According to DFT (r2SCAN), an O atom (bonded to 1 Ga and 2 Zn; 3.18 Å from the defect) at an O vacancy holding one H (charge +1; as H on metal; the missing O was bonded to 3 In and 1 Zn; nearest metals Zn at 1.8 Å, In at 2.2 Å, In at 2.3 Å, In at 2.5 Å and Zn at 3.0 Å) in a-InGaZnO4 (remark: such values missed their lab check; a learned potential made the glass) has an electric quadrupole coupling constant C_Q of the O-17 nucleus of 3.23 MHz and a η (EFG) of 0.11.